We ran r²SCAN ΔSCF on an In atom (with a share of the trapped electrons; neighbours O at 2.11, 2.26, 2.26 and 2.30 Å; nearest metal Zn at 2.55 Å; 1.87 Å from the defect) at an O vacancy holding one H (charge -1; as H on metal; the missing O was bonded to 3 In and 1 Zn; nearest metals Zn at 1.6 Å, In at 1.9 Å, In at 2.4 Å, In at 2.4 Å and Ga at 3.5 Å) in a-InGaZnO4 (remark: not checked against measurements; a learned potential made the glass; metals trap two of the electrons, and in HSE06 such forms are almost never as stable as charge +1; without the cell's charged background, about 0.2 eV higher per unit of positive charge) and found that its core-level In 3d binding-energy shift (relative to its element's mean in the defect-free film) is -0.47 eV.